Calculations on Sc2In2S (R-3m) with r²SCAN yield a states at the Fermi level per eV per atom of its element (Sc 3d) of 0.79, a states at the Fermi level per eV per atom of its element (In 5s) of 0.045, a states at the Fermi level per eV per atom of its element (In 5p) of 0.46 and a states at the Fermi level per eV per atom of its element (S 3p) of 0.043.

With r²SCAN, we obtain for YNi4ZnAl2 (R-3m) a states at the Fermi level per eV per atom of its element (Y 4d) of 0.82, a states at the Fermi level per eV per atom of its element (Ni 3d) of 0.43, a states at the Fermi level per eV per atom of its element (Zn 3d) of 0.014 and a states at the Fermi level per eV per atom of its element (Al 3p) of 0.41.

With r²SCAN, we obtain for Nb2FePt9 (P4/mmm) a states at the Fermi level per eV per atom of its element (Nb 4d) of 0.41, a states at the Fermi level per eV per atom of its element (Fe 3d) of 0.64 and a states at the Fermi level per eV per atom of its element (Pt 5d) of 0.17.

With r²SCAN, we obtain for Ta3Mn8Zn (P3m1) a states at the Fermi level per eV per atom of its element (Ta 5d) of 0.67, a states at the Fermi level per eV per atom of its element (Mn 3d) of 0.61 and a states at the Fermi level per eV per atom of its element (Zn 3d) of 0.019.

Calculations on FeCo4 (R-3m) with r²SCAN yield a states at the Fermi level per eV per atom of its element (Fe 3d) of 0.37 and a states at the Fermi level per eV per atom of its element (Co 3d) of 0.68.

With r²SCAN, we obtain for Co2Ta9S6 (P-62m) a states at the Fermi level per eV per atom of its element (Co 3d) of 0.61, a states at the Fermi level per eV per atom of its element (Ta 5d) of 0.53 and a states at the Fermi level per eV per atom of its element (S 3p) of 0.060.

With r²SCAN, we obtain for Ca2Pt4ZnGa3 (P-4m2) a states at the Fermi level per eV per atom of its element (Ca 3d) of 0.31, a states at the Fermi level per eV per atom of its element (Pt 5d) of 0.18, a states at the Fermi level per eV per atom of its element (Zn 3d) of 0.009, a states at the Fermi level per eV per atom of its element (Ga 4s) of 0.071 and a states at the Fermi level per eV per atom of its element (Ga 4p) of 0.42.

With r²SCAN, we obtain for LaNiRhGaP (P4/nmm) a states at the Fermi level per eV per atom of its element (P 3p) of 0.52.